DFT results

BaRh3Ge2 in P6/mmm was studied in r2SCAN (remark: doubtful), where its electronic density of states near the Fermi level (within about 0.2 eV) equals 0.249 states/eV per atom.
Sn7Si4C3 in R3m was studied in PET-OMat-S (machine-learned potential), where its ΔH$_f$ equals 0.48 eV/atom.
Within PET-MAD-S 1.6+D3(BJ) (machine-learned potential), sodium hexafluorotitanate in P$\bar{3}$1m, #162 (at the lattice parameters of Ag$_2$TiF$_6$) is found to have a c$_{44}$ of 17.11 GPa, an isotropic Poisson ratio (VRH) of 0.223, a longitudinal acoustic velocity (polycrystalline average) of 4.070 km s⁻¹, a transverse elastic wave velocity in the polycrystal of 2.431 km s⁻¹ and a Debye temperature Θ$_D$ from the average sound velocity of 330.9 K.
Within r2SCAN+rVV10, Ge$_2$H$_4$O$_2$SSe in Pc, #7 is found to have a hole effective mass (harmonic mean over directions) of 1.219 m_e.
MoZn$_4$Cd$_2$ in I4/mmm, #139 was studied in r2SCAN, where its calculated density equals 7.782 g/cc, its average nearest-neighbor distance equals 2.794 Å, its a equals 5.628 Å, its c-axis length equals 7.846 Å and its mean bond length between the Mo site and its 12 nearest neighbours equals 2.801 Å.
Within PBEsol+SOC, Ag$_2$Ni$_2$TeO$_6$ in C2/m, #12 is found to have a magnetic moment of 0.36 Bohr magnetons per atom.
Within rev-vdW-DF2, PdPtSe$_2$O$_6$ in P$\bar{1}$, #2 (-3% strain along [001], no Poisson relaxation) is found to have an effective mass of electrons of 1.39 m_e.
Within MS2, BaBiSe2F in P4/nmm is found to have a strong optical absorption onset E$_{onset}$ at 10 μm⁻¹ of 0.978 eV, a reflectivity R(λ = 589 nm) of 53.27 %, a refractive index at 589 nm of 2.683, an extinction coefficient κ (λ = 589 nm) of 3.066, a refractive index at 193 nm of 1.601 and an extinction coefficient κ (λ = 193 nm) of 1.167.
Ge$_7$Si$_6$C$_3$ in R3m, #160 (at p = 3 GPa) was studied in GFN1-xTB (tight binding), where its electronic density of states near the Fermi level (within about 0.4 eV) equals 0.116 states/eV per atom.
Within r2SCAN, MgTa$_4$InC$_2$ in P$\bar{6}$m2, #187 (at the lattice parameters of MgZr$_4$InC$_2$) is found to have an average nearest-neighbor distance of 2.487 Å and a mean bond length between the Ta site and its 3 nearest neighbours of 2.224 Å.
Pb$_4$ZnTe$_5$ in C2/m, #12 was studied in PBEsol, where its theoretical VBM–CBM gap equals 0.00 eV.
Hg$_3$Zn$_3$SeTe$_5$ in P3m1, #156 was studied in PET-MAD-S 1.6 (machine-learned potential), where its ΔH$_f$ equals -0.40 eV/atom.
Mn$_2$NiAl$_3$ in P4/mmm, #123 was studied in BLYP, where its electronic density of states near the Fermi level (within about 0.2 eV) equals 0.493 states/eV per atom, its electron spin polarization in an energy window around E$_F$ equals -28.09 % and its highest spin moment of any atom equals 2.129 Bohr magnetons.
Within r2SCAN+SOC, B2 NiGa in Pm-3m is found to have an electronic density of states near the Fermi level (within about 0.2 eV) of 0.416 states/eV per atom.
YPd4Cu2Si in R-3m (+1.5% biaxial strain in the (0001) plane) was studied in r2SCAN, where its strain perpendicular to the (0001) plane equals -1.650 %.
Within rev-vdW-DF2, C$_8$H$_6$O$_4$S$_2$W in P$\bar{1}$, #2 (at p = 2 GPa) is found to have an effective mass of electrons of 2.93 m_e.
Within EAM (force field), PdPtTi$_2$ in Pm, #6 (remark: doubtful) is found to have a lowest zone-center optical phonon frequency (negative if imaginary) of 64.91 cm^-1.
NbPt$_2$Al in Fm$\bar{3}$m, #225 was studied in BLYP, where its ΔH$_f$ equals -0.67 eV/atom.
Within SevenNet-0 (machine-learned potential), AlCo$_5$Ni$_4$ in P3m1, #156 is found to have a B$_0$ of 172 GPa.
PtBiSe in Pmn21 was studied in HSE06, where its electronic density of states near the Fermi level (within about 0.2 eV) equals 0.439 states/eV per atom.
Within r2SCAN, Cu2CrGeSe4 in I-42m is found to have a theoretical VBM–CBM gap of 0.00 eV.
Within PET-OMat-S (machine-learned potential), Zn$_5$Hg$_2$Se$_7$ in R3m, #160 is found to have a ΔH$_f$ of -0.54 eV/atom.
HfS2Br2 in C2/m (+3% biaxial strain in the (001) plane) was studied in HSE06+D3, where its theoretical lowest direct bandgap equals 2.595 eV and its avg. in-plane stress (+ = tension) equals 2.482 GPa.
Within HSE06, TiWCo$_5$Pt in Pmm2, #25 is found to have a lowest zone-center optical phonon frequency (negative if imaginary) of 115.1 cm^-1.
Fe7Al in I4/mmm (+3.6% biaxial strain in the (001) plane, other dimensions held) was studied in r2SCAN, where its electronic density of states near the Fermi level (within about 0.2 eV) equals 0.639 states/eV per atom, its electron spin polarization in an energy window around E$_F$ equals -48.79 %, its highest spin moment of any atom equals 2.801 Bohr magnetons, its orbital moment of the most magnetic element equals 0.045 Bohr magnetons, its energy relative to the unstrained structure equals 32.76 meV per atom and its avg. in-plane stress (+ = tension) equals 10.81 GPa.
Ru$_6$Sn$_5$P in Immm, #71 was studied in MS-PBEl (remark: doubtful: it includes the strain energy of another functional's geometry), where its ΔH$_f$ equals -0.07 eV/atom.
Mg$_2$CuScS$_4$ in Fmm2, #42 was studied in DD-RSH-CAM, where its theoretical VBM–CBM gap equals 4.05 eV.
TiVN$_2$ in C2/m, #12 (under uniaxial strain of -0.75% in the [001] direction) was studied in PBEsol, where its atomic volume equals 8.9 Å³/atom.
211 MAX phase Ta$_2$AlC (at p = 10 GPa) was studied in r2SCAN, where its theoretical VBM–CBM gap equals 0.00 eV. Measurements on Ta2AlC (211 MAX phase, P63/mmc) at ambient pressure find a band gap of 0 eV (a metal, no gap).
Ga$_6$C$_3$N$_2$ in R$\bar{3}$m, #166 was studied in HSE06, where its ΔH$_f$ equals 0.17 eV/atom.
spinel zinc gallate (+1% (001) biaxial strain) was studied in PBEsol (remark: doubtful), where its hole effective mass (harmonic mean over directions) equals 1.628 m_e.
CoCu7 in P-6m2 was studied in r2SCAN, where its electronic density of states near the Fermi level (within about 0.2 eV) equals 0.561 states/eV per atom, its electron spin polarization in an energy window around E$_F$ equals -46.06 % and its highest spin moment of any atom equals 1.896 Bohr magnetons.